DFT results

| Compound | Space group | Method | Mean distance from the Pt site to its 6 nearest neighbours [Å] |
|---|---|---|---|
| Pb2PtSeS2 | C2/c | PBEsol | 2.557 |
| monoclinic HfPtS2Se2 | C2/m | r2SCAN+rVV10 | 2.498 |